DFT results

formula & symmetry & system & method & remark & result \\
\hline
solid C6H17BClN (SMILES CC[N+]([BH2-]Cl)(CC)CC) & - & molecular crystal, space group P21, 2 formula units per primitive cell & rev-vdW-DF2 & this method missed its lab check on differences between like compounds; probably too high, as the crystal has no thermal expansion or disorder & sublimation entropy at 298 K and 1 bar 208 J/(mol K) \\
wurtzite GaN & - & Li_Ga–Mg_Ga pair, net spin 2 μB at charge -1 and 1 μB at charge -2 & HISS & the pair isn't bound at some charges & mass-weighted displacement ΔQ between the charge states (-1/-2) 1.96 amu^½ Å; largest displacement of an atom between the charge states (-1/-2) 0.20 Å \\
zinc blende Zn0.67Mg0.33O with Zr on 2.08% of the cation sites and compensating vacancies on 2.08% of the cation sites & - & stress-free, one quasi-random Zn30Mg16ZrO48 cell & r²SCAN+rVV10 & - & volume per cation site 23.62 Å³ \\
isolated Co adatom on Mo(110) under 1.5% biaxial tensile strain & - & - & r²SCAN+rVV10 & this method missed its lab check on metal adatoms; functionals disagree on its spin & adsorption energy from the free atom (negative if bound) -4.244 eV \\
amorphous In-Ga-Zn-O (In:Ga:Zn = 4:1:1) & - & O atom (bonded to 2 In and 1 Zn at 1.94 to 2.13 Å), defect-free, quenched sample 5 & r2SCAN & such values missed their lab check; a learned potential made the glass; the sign means little, as η is near 1 & quadrupole coupling C_Q of ¹⁷O 4.82 MHz; field-gradient asymmetry η 0.97 \\
α-In2Se3-structured bilayer In2S3 with cation coordination 6-4-4-6 and site sequence AcBbA BcCaB from bottom to top & - & at +4% biaxial strain, sites lettered from the bottom, anions in capitals & HSE06 on r²SCAN+rVV10 geometries & not checked against measurements & mean electrostatic potential at the upper layer's atoms minus the lower's 71.8 mV \\
the gas-phase dissociative ionization e⁻ + MgPhCl → MgPh⁺ + Cl + 2 e⁻ & - & - & ωB97M-V//ωB97X-D3(BJ) & not checked against measurements & thermochemical threshold energy at 0 K 11.42 eV \\
interstitial F in non-crystalline In2O3 & - & at a site where it rests at charge -1 as a fluoride ion, with F bonded to In at 2.29 Å, In at 2.29 Å, In at 2.56 Å, Fermi level at the conduction band minimum, against ½F2 & r2SCAN & a learned potential made the glass; not checked against measurements; one site in one model & formation energy (charge -1) -3.13 eV \\
fluorinated monoclinic HfO2(-111), with 18.3 F per nm² & - & etch step HBr(g) → Br (on 1 Hf) + H (on 1 O), with the surface's Hf-F and Hf-F formed, and O-Hf and Hf-F parted (HBr splitting its H-Br bond, starting over Hf and O), 1.31 nm² cell & HSE06-D3(BJ)//r²SCAN+rVV10 & not checked against measurements; the surface is metastable, as it has a lower form & adsorption energy before reaction (negative if bound) -0.38 eV; reaction energy (from the separated reactants to the product) 0.59 eV \\
rutile SnO2 & No. 136 & S_O defect, net spin 0 μB at charge +6 and 1 μB at charge +5, in a metastable form at charge +5 & r2SCAN & it has rearranged away from the named sites; one charge is never the lowest (negative U); the same atoms are lower as another defect; an unsure charge correction; this method missed its lab check & transition level above valence band (+6/+5) 0.66 eV; transition level below conduction band (+6/+5) 1.12 eV \\
slab model of the orthorhombic Pca21 Hf0.5Zr0.5O2 (011) surface (free-standing, 4 cation layers) & - & polar axis c, Hf and Zr in alternate planes, with 1 × (F⁻ added on the positive face and O replaced by F on the negative face) per 37 Å² cell & PBEsol on r²SCAN+rVV10 geometries & not checked against measurements; the bare film is only metastable & energy change from the bare film (per pair of charges put on the faces, taking up HF and giving off H2O, negative if favorable) -4.041 eV \\
free-standing rutile (P42/mnm) TiO2(110) slab with 6 cation layers & - & 2×1 cell, bare, doped with 1 Zn for Ti and 1 O vacancy per 38 Å² cell, dopants in the outermost cation layer & one-shot HSE06 on r²SCAN+rVV10 orbitals and geometries & not checked against measurements; one-shot gaps come out too wide in this compound; the k-mesh can miss a band edge & electron affinity (face near the dopants) 4.02 eV; electron affinity (far face) 4.40 eV; theoretical band gap (counting any surface states) 3.71 eV \\
bare Cu2O(111) & - & C atom (in C8H21N2Si; bonded to 3 H and C; one of 5 alike) of reacted SiH2(NHtBu)2 (split into C8H21N2Si (on Cu and O) and OH (with O from the slab, with no bond to the surface)), coverage 0.81 per nm² & r²SCAN ΔSCF on r²SCAN+rVV10 geometries & its lab check passed, but had no case like this; another termination may be more stable; the surface is metastable, as it has a lower form; includes a rearrangement of the slab; other products may be lower & core-level C 1s binding energy (from the vacuum level of the adsorbate-free surface, calibrated to one measured line) 289.76 eV \\
a free-standing (101) film of 6 cation layers cut from tetragonal (P42/nmc) HfO2 & - & indexed on a 3.6 × 3.6 × 5.2 Å cell, with 2 H2O taken up on each face, doped with 2 Al for Hf and 1 O vacancy per 45 Å² cell, dopants in the outermost cation layer at the face with the lower vacuum level before doping & PBEsol on r²SCAN+rVV10 geometries & not checked against measurements; includes the doped film's leaving its phase; sensitive to the arrangement of H & change on doping in the vacuum-level step (face with the higher vacuum level before doping minus face with the lower vacuum level before doping) 1.71 eV \\
a-Zn2SiO4 & - & reaction Si-O + NH3 → Si-NH2 + H-O of one molecule with one Si-O bond, at one 1.64 Å bond picked as typical, with the attacked Si bonded to 4 O, and the leaving O to 1 Si and 2 Zn at angles of 121° and 125° to the bond & transition-state theory on r²SCAN+rVV10 & not checked against measurements; a learned potential made the glass; other bonds change too; the highest of 2 saddles; includes the molecule's move from another atom, where it may react more easily; rough, as the saddle's unstable mode wasn't resolved; a higher saddle may lie on the way; no tunnelling or back reaction & log10 of the prefactor in s⁻¹ (including the zero-point term, 25 °C) 14.6; log10 of the prefactor in s⁻¹ (including the zero-point term, 400 °C) 13.8; log10 of the prefactor in s⁻¹ (including the zero-point term, 900 °C) 13.6 \\
24-formula-unit anatase TiO2 cell containing 2 Y_Ti and 1 oxygen vacancy (V_O) & - & lowest arrangement found, stress-free, space group Pm, the ideal anatase cell's axes a ≤ b, single domain at 0 K and fixed strain & PBEsol & the same calculation in r2SCAN+rVV10 missed its lab check; functionals disagree over twofold along one direction; the cell is polar, so this may be a frozen ferroelectric's response & mean static permittivity 48.2; static permittivity along a 58.7; static permittivity along b 58.8; static permittivity along c 27.0 \\